DFT results

Q: What does r2SCAN+rVV10 give for the reaction GeH4(g) + H* → GeH3* + H2(g) (exchange with a surface group; the molecule's H atom bonds to the surface group's H atom, and the rest of the molecule stays on the surface) at a surface Al atom on H-covered AlN(0001) (H on three top atoms in four, 1.00 nm² cell) (remark: not checked against measurements)?
A: The activation barrier (from the adsorbed state) is 0.95 eV, the transition-state energy (relative to the separated reactants) is -0.01 eV and the reverse barrier (from the adsorbed products) is 1.17 eV.

Task: estimate the r2SCAN+rVV10 result for the band of the N-H stretch of NH bonded to three Ga (one mode per cell) at the reacting site after the step H2O(g) → OH* + H* (at two bonded surface atoms (bare Ga and bare N)) on clean GaN(10-10) (computational cell 1.3 nm² in area) (remark: not checked against measurements; the product may have lower forms).
Answer: infrared intensity (per cell, field normal to the surface) 4.7 km/mol

Q: What does transition-state theory on HSE06-D3(BJ)//r2SCAN+rVV10 give for the reaction Si-H* + SiCl4 → Si-Cl* + SiHCl3 on H-capped silicon (100)-(2×1) surface, one H on each atom of the dimers (in-plane cell area 1.18 nm², pressure of the gas 10 Pa) (remark: r2SCAN+rVV10 missed its lab check on sticking probabilities)?
A: The log10 of the net rate per site in s⁻¹, ignoring competing reactions (150 °C) is -13.7, the log10 of the net rate per site in s⁻¹, ignoring competing reactions (250 °C) is -11.0, the log10 of the net rate per site in s⁻¹, ignoring competing reactions (350 °C) is -9.1 and the log10 of the net rate per site in s⁻¹, ignoring competing reactions (450 °C) is -7.8.

Task: estimate the r2SCAN+rVV10 with HSE06 band edges result for Ta on W's site in 2H-WS2 (P63/mmc) (with the pure elements as reservoirs) (remark: not checked against measurements).
Answer: formation energy with Fermi level in mid gap -1.45 eV and most stable charge with Fermi level in mid gap -1 e

Q: What does r²SCAN give for substitutional W on Ti sites at the (131) twin boundary of C54-TiSi2 (0.73 nm² of boundary area per solute atom, cell axes in order of increasing length a, b, c) (remark: not checked against measurements)?
A: The segregation energy from a substitutional site in bulk TiSi2 (negative if bound) (most stable site) is 0.09 eV.

Task: estimate the transition-state theory on rev-vdW-DF2//r2SCAN+rVV10 result for the reaction O-H* + ZnEt2 → O-ZnEt* + C2H6 (first ligand exchange) on hydroxylated (001) surface of anatase TiO2, bearing 4.7 terminal OH groups per square nanometre (slab model with a 1.28 nm² lateral cell) (remark: r2SCAN+rVV10 missed its lab check on barriers).
Answer: log10 of the rate constant of crossing the barrier in s⁻¹ (from the adsorbed state, 100 °C) 9.6, log10 of the rate constant of crossing the barrier in s⁻¹ (from the adsorbed state, 200 °C) 10.2, log10 of the rate constant of crossing the barrier in s⁻¹ (from the adsorbed state, 300 °C) 10.5 and log10 of the rate constant of crossing the barrier in s⁻¹ (from the adsorbed state, 400 °C) 10.8

Task: estimate the PBE0-D3(BJ)//ωB97X-D3(BJ) result for gaseous Cr(acac)⁻ (septet, anion of: (acetylacetonato)chromium) (remark: the quintet is spin-contaminated, so the true gap may differ much).
Answer: electronic energy of the quintet relative to the septet 0.41 eV

Q: What does PBEsol give for HfO2:Zr in the polar orthorhombic phase at 75% cation substitution, the dopants filling adjacent (100) cation planes in turn (Zr24Hf8O64 simulation cell under stress-free conditions, homogeneous 180° switching with the roles of the ferroelectric and spacer layers reversed) (remark: not checked against measurements)?
A: The energy of the reversed state relative to the start, with the dopants left in place is 0.1 meV per formula unit and the spontaneous polarization (half the charge switched along c) is 54.5 μC/cm².

Task: estimate the HSE06 result for a substitutional aluminum impurity at the germanium site in tetragonal GeO2 (in the q = -1 charge state).
Answer: distance from Al to O (the 4 nearest O) 1.89 Å, stretching force constant between Al and O (the 4 nearest O) 4.9 eV/Å², distance from Al to O (the 5th to 6th nearest O) 1.92 Å and stretching force constant between Al and O (the 5th to 6th nearest O) 2.8 eV/Å²

Task: estimate the r²SCAN result for a Zn atom (neighbours O at 1.96, 1.97, 2.03, 2.09 and 2.35 Å; nearest metal Zn at 2.95 Å; 2.41 Å from the defect) at interstitial H (charge +1; as a hydroxyl; nearest metals Zn at 2.2 Å, Zn at 2.4 Å, Zn at 2.5 Å, In at 2.6 Å and In at 2.7 Å) in In-Zn-O in the amorphous phase (In:Zn at. ratio 1:1) (remark: not checked against measurements; a learned potential made the glass; includes a lasting rearrangement of the glass; without the cell's charged background, about 0.2 eV higher per unit of positive charge; with the core hole its sign may differ).
Answer: initial-state Zn 1s binding-energy shift (relative to its element's mean in the defect-free film) -0.32 eV and initial-state Zn 1s binding-energy shift (relative to the same atom without the defect) -0.34 eV

Task: estimate the a collision-limit estimate on r2SCAN-D4//PBE0-D3(BJ) result for the gas-phase reaction [Zn(vinyl)Cl]2 → 2 Zn(vinyl)Cl (remark: not checked against measurements).
Answer: log10 of an upper bound on the high-pressure rate constant in s⁻¹ (200 °C) 9.7, log10 of an upper bound on the high-pressure rate constant in s⁻¹ (300 °C) 11.2 and log10 of an upper bound on the high-pressure rate constant in s⁻¹ (400 °C) 12.3

Q: What does r2SCAN+rVV10 give for a substrate-free HfO2 film 6 cation layers thick, cut parallel to the (001) plane of the monoclinic P21/c crystal (double-sided HF adsorption, 1 per side per 26 Å² cell) (remark: the same calculation in HSE06 missed its lab check; sensitive to the arrangement of H; the k-mesh can miss a band edge)?
A: The ionisation energy (from the bulk band edge, mean of both faces) is 7.87 eV.

Task: estimate the HSE06 result for a substitutional nitrogen impurity at the oxygen site paired with a substitutional nitrogen impurity at the oxygen site in sapphire (Al2O3) (charge -1, spin 1/2, about C1 symmetry, nucleus: Al with 5 O at 1.86 to 2.01 Å and 1 N at 1.87 Å, 1.87 Å from the atom with the most spin).
Answer: quadrupole coupling eQVzz/h of ²⁷Al -7.65 MHz, field-gradient asymmetry η 0.46, net spin on the atom (in its Voronoi cell) 0.001 electrons, net s spin on the atom (in its PAW sphere) -0.002 electrons, net p spin on the atom (in its PAW sphere) -0.002 electrons and net d spin on the atom (in its PAW sphere) 0.002 electrons

Q: What does r2SCAN-D4/SMD//B3LYP-D4 give for the aqueous cleavage of the Si-N bond of Si(CH3)2(NH2)-NHSiH3 (a cluster model of SiCN) by HF2⁻ (3 further explicit waters, etchant at 1 mol/L, associative path) (remark: this method missed its lab check)?
A: The Gibbs energy of the reactant complex relative to the separated reactants (25 °C) is 7.3 kJ/mol, the Gibbs energy of the first transition state relative to the separated reactants (Si-F forms, 25 °C) is 48.1 kJ/mol, the Gibbs energy of the first intermediate relative to the separated reactants (adduct, 25 °C) is -15.3 kJ/mol, the Gibbs energy of the second intermediate relative to the separated reactants (adduct, 25 °C) is 54.3 kJ/mol and the Gibbs energy of the product complex relative to the separated reactants (25 °C) is -21.6 kJ/mol.

Q: What does rev-vdW-DF2 give for RhCl(CO)* on Rh(211)?
A: The net Bader charge on the adsorbate is -0.45 e, the work function change on adsorption (one adsorbate per 1.07 nm²) is 0.25 eV and the highest harmonic wavenumber of the adsorbate is 1794 cm-1.

Q: What does HSE06 give for W on Si's site in 4H-SiC (P63mc) (4H polytype, charge 0, spin 1, on the quasi-cubic site of Si, about C3v symmetry, nucleus: C with 3 Si at 1.87 to 1.88 Å and 1 W at 2.07 Å, 2.07 Å from the atom with the most spin)?
A: The isotropic ¹³C hyperfine coupling a is -15.5 MHz, the axial ¹³C hyperfine coupling b (A∥ = a + 2b) is -0.28 MHz, the net spin on the atom (in its Voronoi cell) is 0.052 electrons, the net s spin on the atom (in its PAW sphere) is -0.005 electrons and the net p spin on the atom (in its PAW sphere) is -0.012 electrons.